crystal & symmetry & system & theory & remark & result & experiment \\
\hline
TlCuF$_{3}$ & No. 140 & - & DFT (r2SCAN) & - & volume 14.2 Å³ per atom & - \\
MgHg$_{2}$Se$_{3}$ & No. 8 & - & PET-MAD-S 1.6 (machine-learned potential) & - & elastic Debye temperature 161.7 K & - \\
rock-salt GaN & Fm-3m & Ru substituting for Ga, 1 in 16 & DFT (r2SCAN) & - & lattice constant a 4.226 Å; mean distance from the doped site to its 6 nearest neighbours 2.138 Å; change in volume per atom 0.646 % & - \\
Sc4SnC2Se & P-6m2 & neutral Se-on-Sn antisite, 32-atom cell, from the pure elements & AM05 & doubtful: it includes the strain energy of another functional's geometry & defect formation energy -0.63 eV & - \\
Ti$_{2}$Pd$_{2}$InBi(110) slab & No. 122 & 4.4 Å film & MS1 & - & theoretical band gap 0.00 eV & - \\
Zr5Al3 & I4/mcm & (101) surface, 9.6 Å film & DFT (PBEsol) & - & work function 3.83 eV & Zr5Al3 (phase not stated): work function 3 eV (1550 K, approximate) \\
Zr$_{2}$TiN$_{2}$ & No. 12 & - & r²SCAN+D3(BJ) & - & theoretical band gap 0.00 eV & - \\
Ga4AlN2P3 & R3m & Ge substituting for Ga (site 3 of 4), 1 in 12 & PET-OMat-S (machine-learned potential) & - & substitution energy 1.16 eV & - \\
MgSc$_{2}$InN & No. 123 & O$_{N}$ center, 1 in 8 & HSEsol & - & density of states within about 0.4 eV of the Fermi level 0.167 states/eV per atom & - \\
Ag$_{3}$AuS$_{2}$ & No. 15 & Au$_{Ag}^{0}$ center (6-fold site), 24-atom cell & DFT (PBEsol) & - & theoretical gap between filled and empty levels 0.186 eV; theoretical widest gap near the Fermi level 0.573 eV & - \\
Mo2Se3Te & P-6m2 & Cl substituting for Te, 1 in 6 & BEEF-vdW & - & substitution energy -0.14 eV & - \\
Ca2MgIn6 & P-3m1 & (11-20) surface, 9.6 Å film & DFT (PBEsol) & - & work function 3.96 eV & - \\
Ca$_{4}$Pt$_{3}$(0001) slab & No. 166 & 7.9 Å film & r²SCAN+SOC & - & surface energy 0.57 J/m² & - \\
TiNi$_{3}$Zn$_{2}$(10$\bar{1}$0) slab & No. 164 & 3.5 Å film & BEEF-vdW & doubtful: it includes the strain energy of another functional's geometry & surface energy 1.76 J/m² & - \\
Zr$_{5}$Fe$_{4}$Co(110) slab & No. 123 & 8.9 Å film & hybrid DFT (HSE06) & doubtful: it includes the strain energy of another functional's geometry & surface energy 1.76 J/m² & - \\
Zr$_{6}$Sn$_{2}$O & No. 128 & Hf$_{Zr}$ center (13-fold site), 1 in 24 & BEEF-vdW & doubtful: it includes the strain energy of another functional's geometry & substitution energy 0.29 eV & - \\
BaAsF(100) slab & No. 63 & 8.9 Å film & DFT (r2SCAN) & - & surface energy 0.73 J/m² & - \\
HfV$_{3}$ & No. 225 & - & RPA@PBEsol & doubtful: it includes the strain energy of another functional's geometry & energy of formation 0.15 eV per atom & - \\
Ta$_{3}$W$_{2}$Mo$_{3}$(010) slab & No. 71 & 6.7 Å film & DFT (r2SCAN) & - & theoretical band gap 0.00 eV & - \\
Mg$_{2}$Pt$_{4}$Pd$_{2}$B(101) slab & No. 139 & 13.9 Å film & DFT (r2SCAN) & - & mean distance to the nearest neighbour 2.238 Å; distance between the film's outermost nuclei 11.81 Å; shortest distance between two atoms 2.049 Å & - \\
Ta$_{2}$Se$_{3}$ & No. 11 & - & DFT (r2SCAN) & - & energy of formation -0.85 eV per atom & - \\
La$_{2}$Ru$_{2}$GeSi & No. 99 & - & MACE-MPA-0 (machine-learned potential) & - & shear modulus (Hill average) 36.73 GPa; Young's modulus (Hill average) 89.07 GPa; elastic constant C11 158.9 GPa; elastic constant C12 67.23 GPa; elastic constant C13 21.99 GPa; elastic constant C33 42.26 GPa & - \\
Be2ZnHgS4 & Pm & - & DFT (r2SCAN) & - & hole mass (harmonic mean over directions) 0.899 m_e; shear modulus (Hill average) 39.94 GPa; Young's modulus (Hill average) 102.8 GPa; highest zone-centre vibration of the computed cell 578.1 cm⁻¹; energy of mixing from BeZnS2 and BeHgS2 in the Pmn21 structure 9.360 meV/atom; Poisson's ratio (Hill average) 0.286 & - \\
Sc$_{4}$HfRu & No. 123 & - & DFT (PBEsol) & - & volume 21.0 Å³ per atom & - \\